crystal & theory & remark & result \\
\hline
Mo(110) deposited on YCuO$_2$(10-10) & r2SCAN+rVV10 with HSE06 band edges & this method failed a lab check: a barrier's change between two metals on one substrate & φ$_{Bn}$ 1.54 eV; φ$_{Bp}$ 2.39 eV \\
film of Cu(111) on wurtzite-type BeO(10−10) & r2SCAN+rVV10 with HSE06 band edges & - & φ$_{Bn}$ 5.17 eV \\
Au on In2AsP(110) & r2SCAN with HSE06 band edges & this method failed a lab check: a barrier's change between two contacts on one III–V crystal; this method failed a lab check: a barrier's change between two nitrides or other such compounds on Si or Ge & φ$_{Bn}$ 0.132 eV; φ$_{Bp}$ 0.619 eV \\
monolayer SnS2 on Pd(111) & r2SCAN+rVV10 with HSE06 band edges & this method failed a lab check: a barrier's change between two contacts, against spectra & φ$_{Bn}$ 0.395 eV; φ$_{Bp}$ 2.07 eV \\